First-principles data

mTASK gives BaZnO<sub>2</sub> in P4/nmm, no. 129 a threshold energy for strong absorption (10 per micrometer) of 5.126 eV, a power reflection coefficient at 589 nm of 9.632 %, a RI at 589 nm of 1.900, a 589 nm extinction coefficient of 0.000, a RI at 193 nm of 2.210 and a 193 nm extinction coefficient of 0.334. r²SCAN gives Sn<sub>3</sub>Si<sub>3</sub>N<sub>8</sub> in Pm, no. 6 a threshold energy for strong absorption (10 per micrometer) of 3.619 eV, a power reflection coefficient at 589 nm of 15.88 %, a RI at 589 nm of 2.325, a 589 nm extinction coefficient of 0.012, a RI at 193 nm of 2.338 and a 193 nm extinction coefficient of 0.756. HSE predicts that Li3AsO4 in P-43n (-1.5% biaxial strain in the (001) plane) has a threshold energy for strong absorption (10 per micrometer) of 6.939 eV, a power reflection coefficient at 589 nm of 6.025 %, a RI at 589 nm of 1.651, a 589 nm extinction coefficient of 0.000, a RI at 193 nm of 1.926 and a 193 nm extinction coefficient of 0.001. GGA-PBEsol gives CuHg2AlTe4 in Pmn21 (-1% uniaxial strain along [100]) a threshold energy for strong absorption (10 per micrometer) of 1.706 eV, a power reflection coefficient at 589 nm of 41.27 %, a RI at 589 nm of 4.033, a 589 nm extinction coefficient of 1.462, a RI at 193 nm of 1.343 and a 193 nm extinction coefficient of 2.098.